Task: estimate the r2SCAN result for Al6La2PdSi4 (#166).
Answer: energy of formation -0.53 eV per atom

Q: What does r2SCAN give for AlHfMo (#74)?
A: The bulk modulus is 163 GPa.

Q: What does r2SCAN give for KLiAgF6 (C2)?
A: The mean electron mass is 31.00 electron masses.

Task: estimate the r2SCAN result for Hf2CoB2 (P4/mbm).
Answer: wavelength (dip in reflectance) 630 nm and reflectance (dip in reflectance) 44 %

Task: estimate the r2SCAN result for Ba5In4Mg4 (#87).
Answer: site moments (In) 0.08 μB

Q: What does r2SCAN+rVV10 give for Mg2In2Bi (P4/mbm)?
A: The colour CIELAB (L*) is 93, the colour CIELAB (a*) is 1, the colour CIELAB (b*) is 4 and the colour CIELAB (C*) is 4.

Q: What does HSE06 give for O15Sr3Ta5 (#127)?
A: The calculated band gap is 0.00 eV.

Q: What does r2SCAN give for YZn11Ga (C2/m)?
A: The states at the Fermi level is 0.22 per eV per atom.

Q: What does r2SCAN give for Au2CaSi2 (#139)?
A: The nearest neighbours (Si–Si) is 2.31 Å, the nearest neighbours (Au–Si) is 2.55 Å and the nearest neighbours (Ca–Si) is 3.28 Å.

Q: What does r2SCAN give for CeIn7Pt2 (#139)?
A: The mean Bader charge (Ce) is 1.21 e, the mean Bader charge (Pt) is -1.35 e and the mean Bader charge (In) is 0.21 e.

Q: What does r2SCAN+rVV10 give for C14H18O3 (#1)?
A: The energy of formation is -0.20 eV per atom.

Task: estimate the r2SCAN result for Ti4Co5Ga (P4/mmm) (remark: metallic, and in good metals electrons carry most of the heat).
Answer: bulk over shear modulus 1.78, longitudinal sound speed 6.36 km/s, transverse sound speed 3.61 km/s, mean sound speed 4.01 km/s, Debye temperature 508 K and minimum lattice thermal conductivity 1.4 W/(m K)

Q: What does r2SCAN give for AlCoGa4 (#140)?
A: The interband ε2 (3 eV) is 31 and the interband ε2 (5 eV) is 8.4.

Q: What does r2SCAN give for Cu4PdSr (#187)?
A: The elastic constant (C11) is 138 GPa, the elastic constant (C12) is 70.2 GPa, the elastic constant (C13) is 77.5 GPa, the elastic constant (C33) is 187 GPa and the elastic constant (C44) is 43.9 GPa.

Q: What does r2SCAN give for CaGe4Ni6 (#187)?
A: The resistivity times mean free path along worst axis is 22.7 ×10⁻¹⁶ Ω m².

Task: estimate the r2SCAN result for Ca3NiSi3 (#12).
Answer: states at the Fermi level per eV per atom of its element (Ca 3d) 0.28, states at the Fermi level per eV per atom of its element (Ni 3d) 0.62 and states at the Fermi level per eV per atom of its element (Si 3p) 0.36

Task: estimate the r2SCAN+rVV10 result for YAg2Te3 (C2/m).
Answer: states at Fermi level with spin-orbit coupling 0.40 per eV per atom

Task: estimate the r2SCAN+U+rVV10 result for K2VBr4Cl2 (C2/m).
Answer: quadrupole coupling size (V) 6.57 MHz, highest NQR line (V) 1.41 MHz, field gradient Vzz (Br) 23.9 ×10²¹ V/m², field gradient's asymmetry (Br) 0.12, quadrupole coupling size (Br) 179 MHz and highest NQR line (Br) 89.5 MHz

Task: estimate the r2SCAN+rVV10 result for NH4Au(SCN)2 (#15).
Answer: nearest neighbours (N–H) 1.02 Å, nearest neighbours (C–N) 1.17 Å, nearest neighbours (C–S) 1.65 Å and nearest neighbours (Au–S) 2.31 Å

Task: estimate the HSE06 result for C13H15CuN3O5 (#7).
Answer: sizes of the largest moments within atomic spheres (Cu) 0.73 μB

Task: estimate the r2SCAN+rVV10 shifted to the HSE06 gap result for HgI2Li2S (#36).
Answer: onset of direct absorption at 1 per μm 4.08 eV, calculated onset above band gap 0.05 eV, onset of direct absorption at 10 per μm 4.34 eV, direct absorption at 589 nm 0.00 per μm and efficiency of an ideal solar cell 0.5 μm thick by direct absorption 0.0 %

Q: What does r2SCAN give for Ag4AlCa5 (#123)?
A: The reflectance (450 nm) is 47 %, the reflectance (550 nm) is 56 %, the reflectance (633 nm) is 65 % and the reflectance (650 nm) is 66 %.

Q: What does r2SCAN+rVV10 give for C12H14N4O2 (P21/c)?
A: The mean Bader charge (C) is 0.52 e, the mean Bader charge (H) is 0.09 e, the mean Bader charge (O) is -1.22 e and the mean Bader charge (N) is -1.28 e.

Task: estimate the r2SCAN+rVV10 result for HgPdSe2 (#12).
Answer: volume 23.2 Å³ per atom